We ran HSE06-D3(BJ)//r2SCAN+rVV10 on dicarbonyl(cyclopentadienyl)cobalt adsorbed on a full inhibitor layer of bis(dimethylamino)dimethylsilane (bound by SiMe2(NMe2)2 + H* → SiC4H12N* + C2H7N; 0.7 per nm²) on methylated a-SiO2 slab modeling SiOCH, bearing 2.8 Si-CH3 groups and 1.4 OH groups per nm² (simulation cell cross-section 1.45 nm²) (remark: not checked against measurements; one patch of a glass that a learned potential made; the slab may have a lower form) and found that its energy change on adsorption of the intact molecule (negative if bound) is -0.61 eV.